- amorphous In-Ga oxide (In:Ga = 2:1), O atom (bonded to 2 In and 1 Ga at 1.83 to 2.13 Å), defect-free, quenched sample 6: HSE06 on r2SCAN geometries (remark: such values missed their lab check; a learned potential made the glass) C_Q (e²qQ/h) of ¹⁷O 5.12 MHz